Computed values

| Formula | Case | Theory | Remark | Activation barrier from the adsorbed state [eV] | Transition-state energy relative to the separated reactants [eV] |
|---|---|---|---|---|---|
| surface-hydroxylated (-111)-oriented monoclinic HfO2 carrying 2.3 terminally bound and 2.3 bridged OH per nm² | reaction Ru(tmm)(CO)3 → Ru(tmm)(CO)2* + CO (Ru(tmm)(CO)3 = tricarbonyl(trimethylenemethane)ruthenium), simulation cell cross-section 1.31 nm² | rev-vdW-DF2//r2SCAN+rVV10 | r2SCAN+rVV10 missed its lab check on barriers | 1.47 | 0.81 |